First-principles data

r²SCAN predicts that a (21-30)-oriented Ta3AsTe3 surface [P6_3/m] has an E_surf of 0.86 J m⁻².

r²SCAN+rVV10 gives a (2-1-12)-oriented surface of Nb2IrTe6 (niobium iridium telluride) [P-31m] (remark: perhaps lowered by a distortion) an E_surf of 0.24 J m⁻².

r²SCAN gives a (221)-oriented surface of La6Zn2O10(O2) [Cm] an E_surf of 0.79 J m⁻².

r²SCAN+rVV10 gives the (11-2) surface of Cu2MgSiTe3S [Cm] an E_surf of 0.54 J m⁻².

r²SCAN predicts that the (111) surface of inverse Heusler Mn2CoSi [F-43m] has an E_surf of 1.98 J m⁻².

r²SCAN+rVV10 gives a (100)-oriented CdC2N4H8S2Br2 surface [Pnma] an E_surf of 0.14 J m⁻².

r²SCAN gives the (331) surface of Ta2WRu [Fm-3m] an E_surf of 3.35 J m⁻².

r²SCAN gives a (110)-oriented surface of Sn3WO6 (tin tungsten oxide) [C2/c] (remark: perhaps lowered by a distortion) an E_surf of 0.24 J m⁻².

r²SCAN gives the (001) surface of ScPt2In7 [I4/mmm] an E_surf of 0.88 J m⁻².

r²SCAN+rVV10 gives a (311)-oriented surface of Ta3Cr3N (tantalum chromium nitride) [Fd-3m] an E_surf of 3.44 J m⁻².

r²SCAN predicts that a (010)-oriented surface of Zr-Ti-Ir compound ZrTiIr [Pnma] has an E_surf of 2.09 J m⁻².

r²SCAN predicts that a (111)-oriented ordered Sr0.5Ca0.5O2 surface [C2] has an E_surf of 0.68 J m⁻².

r²SCAN predicts that the (100) surface of Pd3Sb [Pmmn] (remark: perhaps lowered by a distortion) has an E_surf of 0.95 J m⁻².

r²SCAN gives a (10-1)-oriented Cu2ZnSnSe3S surface [P1] an E_surf of 0.43 J m⁻².

r²SCAN predicts that the (102) surface of Al2BiP [I-42d] has an E_surf of 0.67 J m⁻².

r²SCAN predicts that a (001)-oriented surface of Lu17Al6RuO36 (lutetium aluminum ruthenium oxide) [P1] has an E_surf of 1.47 J m⁻².

r²SCAN+rVV10 gives a (210)-oriented surface of HfZr2Ge2 (hafnium zirconium germanide) [P4/mbm] an E_surf of 2.29 J m⁻².

r²SCAN predicts that the (103) surface of Nb4WSi3 [I4/mcm] has an E_surf of 2.62 J m⁻².

r²SCAN predicts that a (111)-oriented low-temperature monoclinic BaBiO3 surface [P2_1/c] has an E_surf of 0.63 J m⁻².

r²SCAN+rVV10 gives a (001)-oriented yellow-phase CsSnI3 surface an E_surf of 0.22 J m⁻².

r²SCAN predicts that the (121) surface of orthorhombic LaScO3 [Pnma] has an E_surf of 1.25 J m⁻².

r²SCAN gives a (010)-oriented Ge5Te6 surface [C2] an E_surf of 0.12 J m⁻².

r²SCAN predicts that a (001)-oriented surface of HfTiSi (hafnium titanium silicide) [I4/mmm] has an E_surf of 2.02 J m⁻².

r²SCAN+U predicts that a (01-12)-oriented rhombohedral FeF3 surface (remark: may be polar) has an E_surf of 1.34 J m⁻².